According to r²SCAN+D3(BJ)-ATM+SOC, a (101)-oriented surface of tetragonal Al₄AuPd in P4/mmm (thickness t = 13.7 Å) has a work function of 4.4 eV.
At the PET-OMAD-S (machine-learned potential) level, a (10-10)-oriented surface of hexagonal AsOsZr in P-62m (thickness t = 11.3 Å) shows a surface energy of 2.2 J/m².